Calculated properties

DFT-PBE gives tetragonal BaTiO3 (space group P4mm, tetragonal) (-2.4% (110) biaxial strain) an electron effective mass of 0.62 m_e. Experimentally, unstrained BaTiO3 (P4mm) has an electron mass of 6.5 m_e. DFT-r2SCAN predicts that Zr4O7Se (space group Pmm2, orthorhombic) (remark: doubtful) has an electron effective mass of 0.78 m_e. DFT-PBE gives θ-Al2O3 (space group C2/m) (+4.5% uniaxial strain along [010], other dimensions held) an electron effective mass of 0.35 m_e. DFT-r2SCAN gives ordered In0.2Ga0.8P (space group I-4, tetragonal) (remark: doubtful) an electron effective mass of 0.33 m_e. DFT-PBEsol gives InGaScAlO6 (space group Cm) (-0.75% biaxial strain in the (001) plane) an electron effective mass of 0.33 m_e. DFT-PBEsol predicts that Ga6AlP2As5 (space group R3m) (-2% uniaxial strain along [0001]) has an electron effective mass of 0.08 m_e. DFT (LDA) gives YNbO4 (space group P21/c, monoclinic) (-1.5% biaxial strain in (100), no Poisson relaxation) (remark: doubtful) an electron effective mass of 0.62 m_e. DFT-PBE predicts that Mg3ZnO4 (space group R-3m) (at 6 GPa) has an electron effective mass of 0.32 m_e. r2SCAN+rVV10 predicts that ZnSnO2 (space group P4mm, tetragonal) (under 4 GPa pressure) has an electron effective mass of 0.43 m_e. LAK gives ordered In0.5Al0.5P0.75As0.25 (space group R3m, rhombohedral) (-3.6% (0001) biaxial strain) an electron effective mass of 0.31 m_e. revTPSS gives SnSi5 (space group Imm2, orthorhombic) (under 1 GPa pressure) (remark: doubtful: the gap is so narrow that the bands may be inverted) an electron effective mass of 0.26 m_e. GFN1-xTB (tight binding) gives ordered W0.25Mo0.75S2 (space group Imm2, orthorhombic) (remark: doubtful: it relaxed to a cell whose proportions differ from the given one's by over 8%) an electron effective mass of 0.83 m_e.